First-principles data

PBEsol gives PtH₄ in I4₁md (+1% biaxial strain in the (001) plane) a strain energy E_s of 0.370 meV per atom and an avg. in-plane stress (+ = tension) of 0.868 GPa.

MACE-MPA-0 (machine-learned potential) gives LaSO in Cmce (+1.5% uniaxial strain along [100], other dimensions held) a strain energy E_s of 1.566 meV per atom and a uniaxial stress (+ tensile, − compressive) of 1.741 GPa.

PET-OMAD-S+D3(BJ) (machine-learned potential) predicts that Ga₅P₂As₃ in R3m (+1.5% uniaxial strain along [11-20]) has a strain energy E_s of 1.458 meV per atom and a uniaxial stress (+ tensile, − compressive) of 1.519 GPa.

PBE gives Cs₄InVP₄ in I222 (+2.25% shear strain between [010] and [100]) a strain energy E_s of 0.808 meV per atom and a shear stress τ of 0.320 GPa.

PET-OMat-S+D3(BJ) (machine-learned potential) predicts that tetragonal BTO in P4mm (+0.8% biaxial strain in the (110) plane) has a strain energy E_s of 1.318 meV per atom and an avg. in-plane stress (+ = tension) of 1.980 GPa.

LDA gives K₂TaNbO₆ in P4/mmm (+3% uniaxial strain along [100]) a strain energy E_s of 13.97 meV per atom and a uniaxial stress (+ tensile, − compressive) of 11.57 GPa.

PBE gives CoNiSi2 in Pmn21 (-1.5% biaxial strain in the (100) plane, other dimensions held) (remark: doubtful) a strain energy E_s of 7.057 meV per atom.

GFN1-xTB (tight binding) gives Al₈As₇Sb in Pm (+2% biaxial strain in the (001) plane, other dimensions held) a strain energy E_s of 7.815 meV per atom and an avg. in-plane stress (+ = tension) of 2.688 GPa.